Task: estimate the HSE06 result for a thin (11-20)-oriented layer of ScMoC₂ (slab thickness of about 8 Å, surface indexed in the ordered cell).
Answer: density of states within about 0.2 eV of the Fermi level 0.343 states/eV per atom

Task: estimate the r2SCAN+D4 result for Cu₃AsSe₄ in P-43m, no. 215.
Answer: formation energy -0.17 eV/atom
When Cu3AsSe4 (I-42m) is measured, the formation enthalpy is -157.2 kJ/mol (298 K, EMF).

Task: estimate the HSE06 result for the TiMoAl₂ (010) surface in Imm2, no. 44 (12.6 Å thick film).
Answer: theoretical band gap 0.00 eV

Q: What does r2SCAN give for the TlFeBr₄ (001) surface in Pnna, no. 52 (5.1 Å thick film) (remark: not the ground state)?
A: The largest spin moment on one atom is 3.856 μB.